Computed values

We ran r2SCAN+U on the barium nickel oxide Ba<sub>6</sub>Ni<sub>5</sub>O<sub>16</sub> (space group Cm) and found that its volume per atom is 14.6 A^3/atom.
When LaCuSbF (space group P4/nmm) is calculated with r2SCAN, the volume per atom is 19.7 A^3/atom.